{"formula": "an As vacancy near the interface of Al2O3 on As-terminated GaAs(001)", "case": "0.7 Å into the GaAs from interface 1, the upper As-terminated (001) face of GaAs against Al2O3", "xc": "HSE", "remark": "one site in one model; one charge is only metastable; the defect moves or rebonds away from this site; includes a wider rearrangement of the stack; this method missed its lab check", "+1/0 trap level above the GaAs valence band edge [eV]": -0.01}
{"formula": "an O vacancy near the interface of HfO2 on GaAs(110)", "case": "2.0 Å into the amorphous HfO2 from interface 1, the upper (110) face of GaAs against HfO2, at a site bonded to 3 Hf", "xc": "r²SCAN", "remark": "one site in one model; a metastable level in HSE06; the glass itself may hold the carrier; the same calculation in HSE06 missed its lab check", "-1/-2 trap level above the GaAs valence band edge [eV]": 0.62}